## indium gallium oxide (amorphous, 2 In per 1 Ga), In atom (bonded to 5 O and 1 H; to 6 O without the defect; 2.23 Å from the defect) at an O vacancy holding one H (charge +1; as H on metal; the missing O was bonded to 2 In and 1 Ga; nearest metals Ga at 2.0 Å, In at 2.1 Å, In at 2.2 Å, In at 3.4 Å and In at 3.6 Å)
LAK on r2SCAN geometries results
remark: such values missed their lab check, which had only other elements; a learned potential made the glass; includes a lasting rearrangement of the glass; the sign means little, as η is near 1
¹¹⁵In quadrupole coupling C_Q (eQV_zz/h): 113 MHz